{"compound": "a-InGaZnO4 (low density, 4.75 g/cc)", "system": "In atom (with a share of the trapped electrons; neighbours O at 2.14, 2.16, 2.18, 2.33 and 2.41 Å; nearest metal In at 2.97 Å; 2.78 Å from the defect) at interstitial H (charge -1; as a hydroxyl; nearest metals Zn at 2.5 Å, In at 2.8 Å, Ga at 2.9 Å, In at 2.9 Å and Ga at 3.5 Å)", "method": "LAK on r2SCAN geometries", "remark": "such values missed their lab check, which had only other elements; a learned potential made the glass; it may ionize in a larger cell; metals trap two of the electrons, and in HSE06 such forms are almost never as stable as charge +1; includes a lasting rearrangement of the glass", "quadrupole coupling constant C_Q of ¹¹⁵In [MHz]": 221, "electric-field-gradient (EFG) asymmetry η": 0.25}